Computed values

PBE0-D3(BJ)/SMD//B3LYP-D4 run on zinc–oxygen bond breaking in Zn(OH)(H2O)2–OZn(OH)(H2O)2 on reaction with HF in water (cluster model of an oxide of indium, gallium, zinc or tin, for example IGZO or ITO), 3 further explicit waters, etchant at 1 mol/L, a path on which the metal first binds the new group (remark: this method missed its lab check; the change with temperature is unreliable; the metal has fewer neighbors than in many solids, so may react far more easily than its film; the metal may hold too few waters; ωB97M-V's barriers on metals are below measured ones; forms with a further bridge, which can be much lower, were left out) finished: log10 of the Eyring rate per bond in s⁻¹ (80 °C, 1 mol/L of etchant) = 6.4
PBE0-D3(BJ)/SMD//B3LYP-D4 run on aqueous cleavage of the Si-O bond of Si(CH3)3-OSiH3 (a cluster model of a low-k organosilicate) by NH2OH (by its O), 3 further explicit waters, etchant at 1 mol/L, associative path (remark: this method missed its lab check; the change with temperature is unreliable) finished: log10 of the Eyring rate per bond in s⁻¹ (80 °C, 1 mol/L of etchant) = -5.3
r2SCAN-D4/SMD//B3LYP-D4 run on aqueous cleavage of the Si-O bond of Si(OH)-O at a corner of the cube Si8O12, whose other corners bear H (a cluster model of SiO2) by OH⁻, 3 further explicit waters, etchant at 1 mol/L, associative path (remark: this method missed its lab check; the change with temperature is unreliable) finished: log10 of the Eyring rate per bond in s⁻¹ (80 °C, 1 mol/L of etchant) = 2.6
LC-ωPBE-D3(BJ)/SMD//B3LYP-D4 run on aqueous scission of the silicon–nitrogen bond in Si(CH3)2(NH2)-NHSiH3 (a molecular model for SiCN) by HF in the presence of H3O⁺, 3 further explicit waters, etchant at 1 mol/L, its parts already together, associative path (remark: this method missed its lab check; the change with temperature is unreliable; ωB97M-V's Si-N barriers are far below those from measured etch rates) finished: log10 of the Eyring rate per bond in s⁻¹ (80 °C, 1 mol/L of preassociated etchant) = 8.3